Simulation summary

Compound & Space group & Functional & Density of states within about 0.2 eV of the Fermi level [states/eV per atom] \\
\hline
Sn$_{2}$Pb$_{5}$Si & R3m & GGA-PBE & 0.269 \\